DFT results

- Ba2AlNbO6 in No. 123: GGA-PBE V/N 13.2 Å³ per atom